DFT results

formula & space group & theory & result \\
\hline
monoclinic Y$_{2}$AlInO$_{6}$ & P2$_{1}$/c & r2SCAN+rVV10 & theoretical smallest direct gap 4.946 eV \\
AlGa2PSb2 & Cm & PET-OMat-S (machine-learned potential) & highest zone-centre vibration of the computed cell 332.3 cm⁻¹ \\
BeHg3Te2S2 & Cmm2 & HSE06 hybrid DFT & volume 27.0 Å³ per atom \\
MgCu2Al & C2/m & optPBE-vdW & theoretical band gap 0.00 eV \\